DFT-PBEsol predicts that cubic TiSb (P213, #198) has a formation energy from the elements of -0.57 eV per atom. In the lab, TiSb (P63/mmc) shows a formation enthalpy of -140.6 kJ/mol (combustion calorimetry). PET-OMat-S (machine-learned potential) gives monoclinic ordered Cd0.6Zn0.4Se0.6Te0.4 (Cm, #8) a formation energy from the elements of -0.56 eV per atom. r2SCAN+D3(BJ)-ATM+SOC gives Ag3Cu4 (Cm) (remark: doubtful: it includes the strain energy of another functional's geometry) a formation energy from the elements of 0.11 eV per atom. DFT-r2SCAN gives triclinic ordered InGa0.5Al0.5NP (P1, #1) a formation energy from the elements of -0.34 eV per atom. DFT (LDA) gives tetragonal Fe6GaSi (P4/mmm, #123) (remark: doubtful: it includes the strain energy of another functional's geometry) a formation energy from the elements of -0.26 eV per atom. DFT-r2SCAN predicts that monoclinic Ba8Zn4N4SbAs2P (Cm, #8) has a formation energy from the elements of -0.93 eV per atom. mBEEF predicts that monoclinic Ba2BiNbO6 (C2/m, #12) (remark: doubtful: it includes the strain energy of another functional's geometry) has a formation energy from the elements of -2.71 eV per atom. DFT (LDA) gives tetragonal VNi2Si3 (P-4m2, #115) (remark: doubtful: it includes the strain energy of another functional's geometry) a formation energy from the elements of -0.41 eV per atom.